{"compound": "MgZrIrIn intermetallic", "space_group": "F-43m, No. 216", "method": "PET-OMAD-S (machine-learned potential)", "remark": "without LO-TO splitting", "highest phonon wavenumber at q = 0 (without LO–TO splitting) [cm-1]": 289}
{"compound": "Sn3S5Se", "space_group": "P31m", "system": "-0.75% biaxial strain in the (0001) plane", "method": "r²SCAN+D3(BJ)", "ΔE vs. the undeformed cell [meV/atom]": 1.313, "average in-plane stress (tensile positive) [GPa]": -1.205}
{"compound": "indium aluminum nitride (In₂AlN₃)", "space_group": "P3m1, No. 156", "system": "at p = 10 GPa", "method": "PBEsol", "remark": "without LO-TO splitting", "highest phonon wavenumber at q = 0 (without LO–TO splitting) [cm-1]": 790}
{"compound": "Li₂TeBr₆", "space_group": "P-31m, No. 162", "method": "rVV10", "calculated VBM–CBM gap [eV]": 2.07}
{"compound": "YTaAl intermetallic", "space_group": "P4/nmm, No. 129", "method": "HSE06", "lowest optical-branch frequency at the BZ center (negative for an imaginary mode) [cm-1]": 110.4}
{"compound": "cadmium hafnium fluoride (CdHfF₆)", "space_group": "Fm-3m, No. 225", "method": "DD-RSH-CAM", "calculated Eg (direct) [eV]": 13.19}
{"compound": "CaGeIn₄Se₈", "space_group": "R3m, No. 160", "method": "PBEsol", "D(E) averaged from about 0.4 eV below to about 0.4 eV above EF [states/eV per atom]": 0.148, "Hill shear modulus [GPa]": 7.31, "Young's modulus (Voigt–Reuss–Hill average) [GPa]": 20.93, "elastic tensor component C11 [GPa]": 72.84, "elastic tensor component C12 [GPa]": 48.34, "elastic tensor component C13 [GPa]": 43.09}
{"compound": "HfRh₂Pt intermetallic", "space_group": "P4/mmm, No. 123", "method": "PBEsol+DMFT", "calculated VBM–CBM gap [eV]": 0.00}